## HgZn2S3 (Pmm2), neutral Zn vacancy (site 1 of 3), 48-atom cell, from the pure elements
r2SCAN+SOC results
formation enthalpy: 3.96 eV

## tetragonal CdSnWO6(100) (P42nm), 4.8 Å slab
PET-OMAD-S (machine-learned potential) results
surface energy: 0.85 J m-2

## half-Heusler TaCoSn (F-43m), (110) surface, 4.2 Å film
DFT (r2SCAN) results
E_vac − EF: 4.31 eV

## rhombohedral Sc4IrCu2Zn (R-3m), V_{Zn} (q = 0) defect, relative to the pure elements, supercell of 32 atoms
hybrid DFT (HSE06) results
remark: doubtful: it includes the strain energy of another functional's geometry
formation enthalpy: 1.37 eV

## monoclinic BaAgF6 (C2/m)
hybrid DFT (HSE06) results
calculated electronic band gap: 0.00 eV

## orthorhombic Ba2Cu3O5 (Cmmm)
rMS-RPBEl results
density of states within about 0.4 eV of the Fermi energy: 0.264 states/eV per atom

## tetragonal Y4HfN5 (I4/m)
optPBE-vdW results
remark: doubtful: it includes the strain energy of another functional's geometry
heat of formation: -1.93 eV per atom

## Ta2WMo8 (C2/m)
DFT (r2SCAN) results
heat of formation: -0.08 eV per atom

## stillwellite-type lead borophosphate
hybrid DFT (HSE06) results
calculated max. energy gap near EF: 6.005 eV
calculated electronic gap between occupied and empty levels: 6.005 eV

## orthorhombic Al2MnWO8 (Cmmm)
DFT (PBEsol) results
magnetic moment: 0.25 μ_B/atom

## rhombohedral Ti4CuAl3(11-20) (R3m), 7.1 Å slab
DFT (PBEsol) results
density of states within about 0.2 eV of the Fermi energy: 1.031 states/eV per atom

## Sc3Cu (Immm), (010) surface, 4.8 Å film
DFT-LDA results
remark: doubtful: it includes the strain energy of another functional's geometry
surface energy: 1.26 J m-2